compound; space group; system; method; remark; result
MgO3Zn2; P3m1, trigonal; P3m1 ordering, 33% unlike pairs; MACE-MPA-0+D3(BJ) (machine-learned potential); -; relative energy vs. P63mc ordering -1.229 meV per atom
AuCu3-type MgPd3; -; -; LDA (VWN)+SOC; -; density of states N(E) averaged over approximately E_F ± 0.2 eV 0.943 states/eV per atom
HgSr3; Fm-3m, cubic; -; PBE+D3; -; ΔE_f -0.06 eV atom⁻¹
CuAu-ordered Ga2PAs; P-4m2; -0.5% uniaxial strain along [001]; DFT-PBEsol; -; volume 21.3 Å3/atom
Li3Cu3NAs; Pmmm; -; PET-OMAD-S (machine-learned potential); -; softest optical mode frequency at q = 0 (negative if unstable) -242.3 cm^-1
BiCl2CuO; Cmcm, orthorhombic; -; rev-vdW-DF2; doubtful: the gap is so narrow that the bands may be crossed or inverted; theoretical minimum vertical band gap 0.120 eV
Ni2GeSi; P21; -0.8% biaxial strain in the (001) plane; DFT-PBEsol; -; volume 11.9 Å3/atom
CCdSeZr; P3m1, trigonal; uniaxially strained by +1% along [0001]; DFT-PBE; -; mean ε_trans -0.162 %